Computed values

1. SrZrN2 (strontium zirconium nitride) [#166], neutral Zr vacancy, 28-atom cell, from the pure elements: LDA defect formation energy 11.48 eV
2. RbAuSe (rubidium gold selenide) [#63], neutral Au vacancy, under +1.5% of biaxial strain in the (001) plane, 24-atom cell, from the pure elements: LDA (remark: doubtful: it includes the strain energy of another functional's geometry) defect formation energy 0.71 eV
3. SnSi3CGe3 [#25], neutral Sn on the Si site (next to 2 C), 32-atom cell, from the pure elements: PET-OMat-S (machine-learned potential) defect formation energy -0.03 eV
4. Si2CGe [#115], neutral Ge on the Si site, under -1% of biaxial strain in the (001) plane (on the ordered crystal's own axes), 32-atom cell, from the pure elements: r²SCAN+rVV10 (remark: doubtful: it includes the strain energy of another functional's geometry) defect formation energy 0.51 eV
5. rutile-type silicon dioxide, neutral Si vacancy, 24-atom cell, Si-rich: PET-OMat-S (machine-learned potential) defect formation energy 13.65 eV
6. ordered Ta0.5Nb0.5Al3 [#65], neutral Al vacancy (site 1 of 3), 32-atom cell, from the pure elements: PET-MAD-S 1.6 (machine-learned potential) defect formation energy 2.01 eV
7. InSnPBr [R3m], neutral P vacancy, 28-atom cell, from the pure elements: r2SCAN (remark: doubtful: it includes the strain energy of another functional's geometry) defect formation energy 0.41 eV
8. K3Ta2NbO9 (potassium tantalum niobium oxide) [#123], neutral O vacancy (site 1 of 4), 30-atom cell, from the pure elements: r2SCAN defect formation energy 6.61 eV
9. Nb2Mo4IrPt intermetallic [#6], neutral Mo on the Nb site (site 2 of 2), 32-atom cell, from the pure elements: r2SCAN defect formation energy 0.55 eV
10. HfTi2WSi8 [Pm], neutral Ti vacancy (site 1 of 2), 24-atom cell, from the pure elements: LDA defect formation energy 2.28 eV
11. ordered InSb0.75As0.25 [#215], neutral H at an interstitial site, 32-atom cell, from the pure elements: r2SCAN (remark: doubtful: it includes the strain energy of another functional's geometry) defect formation energy 0.83 eV
12. InGaAsSb [R3m], neutral Ga vacancy, 28-atom cell, from the pure elements: PBE defect formation energy 1.97 eV
13. baddeleyite-type hafnium dioxide, neutral O vacancy (3-fold site), 24-atom cell, Hf-rich: PET-OMat-S+D3(BJ) (machine-learned potential) defect formation energy 1.25 eV
14. ZrSSe [P3m1], neutral S-on-Se antisite (site 1 of 3), 36-atom cell, from the pure elements: PBE+D3(BJ) defect formation energy -0.53 eV
15. Ga3P2As [I-4m2], neutral Ga vacancy (next to 4 P), 30-atom cell, from the pure elements: LDA defect formation energy 4.20 eV
16. vacancy-ordered double perovskite Cs2PdI6, neutral Cs vacancy, 36-atom cell, from the pure elements: PET-OMat-S+D3(BJ) (machine-learned potential) defect formation energy 4.30 eV
17. In2Al2PAs3 [#160], neutral In on the P site, 32-atom cell, from the pure elements: PET-OMat-S (machine-learned potential) defect formation energy 2.24 eV
18. GeSi2C3 [#156], neutral C vacancy (next to 1 Ge and 3 Si), 24-atom cell, from the pure elements: r²SCAN+D3(BJ) (remark: doubtful: it includes the strain energy of another functional's geometry) defect formation energy 4.19 eV
19. LaRu2Si2 [I4/mmm], neutral Si-on-Ru antisite, 25-atom cell, from the pure elements: PBE defect formation energy 1.86 eV
20. In2GaAl2P5 (indium gallium aluminum phosphide) [#8], neutral P on the In site (site 2 of 2), 30-atom cell, from the pure elements: PBEsol defect formation energy 2.06 eV
21. Mg4GeSiO8 [#156], neutral O vacancy (site 1 of 4), 28-atom cell, from the pure elements: PBE defect formation energy 3.83 eV
22. Cd6SSe5 [#8], neutral Cd vacancy (site 4 of 6), 24-atom cell, from the pure elements: PBEsol (remark: doubtful: it relaxed to a cell whose proportions differ from the given one's by over 8%) defect formation energy 3.42 eV
23. SrAg4CdO4 (strontium silver cadmium oxide) [#5], neutral Ag vacancy (site 2 of 2), 30-atom cell, from the pure elements: RPBE (remark: doubtful: it includes the strain energy of another functional's geometry) defect formation energy 0.54 eV
24. Mo4SSe4Te3 [#156], neutral Se on the Te site (site 1 of 3), 48-atom cell, from the pure elements: optB88-vdW (remark: doubtful: it includes the strain energy of another functional's geometry) defect formation energy -0.85 eV